First-principles data

LiCo2OF3 (R3m, rhombohedral); PBE+U; maximum spin magnetic moment on a single atom 2.730 μ_B